| formula | symmetry | functional | remark | E_f [eV per atom] |
|---|---|---|---|---|
| SrPb3TiVO8 | Amm2 | PBEsol | - | -2.12 |
| Cd2HgSeTe2 | Cmc21 | r²SCAN+SOC | doubtful: it includes the strain energy of another functional's geometry | -0.48 |
| TaV3Ga2C2 | P3m1 | SevenNet-0 (machine-learned potential) | - | -0.54 |
| Fe5Co4Ni | P4/m | MACE-MPA-0 (machine-learned potential) | - | -0.03 |
| PdZn5 | Cmmm | HSE06 | doubtful: it includes the strain energy of another functional's geometry | -0.28 |
| RbTlI2 | R3m | PBEsol | - | -1.17 |
| InSb2Te3Se | Pm | r²SCAN+D3(BJ) | doubtful: it includes the strain energy of another functional's geometry | -0.21 |
| La3NPSb | P21/m | PBEsol | - | -1.34 |
| CoTeI | Pmmn | r2SCAN | doubtful: it includes the strain energy of another functional's geometry | -0.22 |
| Y2TeS | R3m | MACE-MPA-0 (machine-learned potential) | - | -1.71 |
| Fe4GaSn2Ge | I4mm | PBEsol | - | 0.06 |
| Zr5Pt3 | P-4m2 | HSE06 | doubtful: it includes the strain energy of another functional's geometry | -0.84 |